We ran HSE06 on a learned potential's paths on F migration by the vacancy mechanism in Ba2Mn2OSe2F2 in I4/mmm (charge: -1, path: the easiest) and found that its migration barrier is 0.43 eV.

When the beryllium–cadmium complex (Be_Ga–Cd_Ga) in GaN is calculated with r2SCAN, the transition level ε(-1/-2) measured from the VBM is 0.80 eV.

We ran r2SCAN on the carbon–tungsten complex (C_O–W_In) in cubic In2O3 (remark: C_O–W_In(+5) has rearranged away from the named sites; the host may rearrange around C_O–W_In(+5); C_O–W_In(+5) may not be converged; a level of C_O–W_In may be missing) and found that its binding energy of the complex (energy released on pairing) for (C_O-W_In)••••• formed from C_O•• + W_In••• is -1.58 eV.

When Hf on Si's site next to interstitial H in alpha-quartz SiO2 in P3221 is calculated with PBE0, the binding energy of the complex (energy released on pairing) for (Hf_Si-H_i)• formed from Hf_Si× + H_i• is 0.27 eV and the binding energy of the complex (energy released on pairing) for (Hf_Si-H_i)′ formed from Hf_Si× + H_i′ is 0.78 eV.

We ran r2SCAN on a B2Ba3N4(011) slab in P2_12_12_1, No. 19 (a half layer of Ba2N2 termination above Ba) and found that its calculated surface electronic gap is 1.98 eV.

When Zr on Bi's site in bismuthinite (Bi2S3) in Pnma (site 4c at 0.01 0.25 0.17, in the growth that favours it most) is calculated with r2SCAN+rVV10 with HSE06 band edges (remark: further charges may be stable), the charge-state +2 formation energy (E_F at the VB maximum) is -1.25 eV, the charge-state +1 formation energy (E_F at the VB maximum) is -0.93 eV and the charge-state -1 formation energy (E_F at the VB maximum) is 2.91 eV.

When magnesium incorporated on the aluminum sublattice in defect chalcopyrite Al2HgSe4 (2c position, (x, y, z) = (0, 0.5, 0.25)) is calculated with r2SCAN with HSE06 band edges, the PL band width W(300 K) for electron capture by the 0 state is 0.44 eV.

We ran r2SCAN on a HfN2Zr(10-14) slab in R-3m, No. 166 (HfN2Zr termination above HfN2Zr) and found that its WF is 2.10 eV.

We ran r2SCAN on a statistically disordered mixed crystal of Co0.233Rh0.767Al in Pm-3m, No. 221 and found that its mean nearest-neighbour Co–Al distance is 2.52 Å and its mean nearest-neighbour Rh–Al distance is 2.57 Å.

When a Se4Sn5Te(010) slab in C2/m, No. 12 (Se4Sn5Te termination above Se4Sn5Te) is calculated with r2SCAN+rVV10, the WF is 4.28 eV.

We ran r2SCAN with HSE06 band edges on chlorine incorporated on the oxygen sublattice in Be2O10P3Rb in C2/c, No. 15 (Wyck. 8f, x/a = 0.17, y/b = 0.07, z/c = 0.86) and found that its 0–0 transition energy for hole capture starting from charge state -1 is 4.39 eV, its Franck-Condon shift d_FC for capture of a hole by a center of charge -1 is 1.84 eV, its emission peak energy for radiative hole capture in charge state -1 is 2.55 eV and its PL FWHM (300 K, hole capture, initial charge -1) is 0.89 eV.

We ran HSE06 on a BaNb2O6(010) slab in Pbam, No. 55 (a half layer of Ba termination above O, from the bulk band edges) and found that its ionization potential (IP) is 6.56 eV.